HSE06 run on NbMo2 (Fd-3m) finished: electronic DOS in a window of about ±0.4 eV centered on the Fermi energy = 0.801 states/eV per atom
HSE06 run on Si6TaTi2 (C222) finished: electronic DOS in a window of about ±0.4 eV centered on the Fermi energy = 0.241 states/eV per atom